* a-In–Ga–Zn–O with cation ratio In:Ga:Zn = 5:1:6, H atom (neighbours In at 2.01 Å (which has 5 O), In at 2.02 Å (5 O); nearest O at 2.58 and 2.76 Å) at an O vacancy holding two H (charge 0; as two H on metals; the missing O was bonded to 3 In; nearest metals In at 2.0 Å, In at 2.4 Å, In at 2.5 Å, In at 2.6 Å and In at 3.1 Å): DFT-r2SCAN (remark: such values missed their lab check, which had only other elements; a learned potential made the glass; includes a lasting rearrangement of the glass) ²H quadrupole coupling constant C_Q 0.040 MHz, quadrupolar asymmetry parameter η$_Q$ 0.20